According to HISS, an As dangling bond backed by one each of Al, Ga and In, with an O atom added, near the interface of Al2O3 on As-terminated In0.5Ga0.5As(001) (0.8 Å inside In0.5Ga0.5As from interface 2, where its bottom As-terminated (001) surface meets Al2O3) (remark: one site in one model; the defect moves or rebonds away from this site; the site was built around H, so may be tight; a lower structure may be missing; the passivant also bonds to other atoms; not checked against measurements) has a passivation reaction energy (negative if exothermic) exchanging atoms with O2 molecules (Fermi level at mid-gap of In0.5Ga0.5As) of -3.50 eV and a passivation reaction energy (negative if exothermic) from H2O, releasing H2 (Fermi level at mid-gap of In0.5Ga0.5As) of -0.75 eV.